* Ba2Ag (P31m): HSEsol density of states within about 0.4 eV of the Fermi level 0.934 states/eV per atom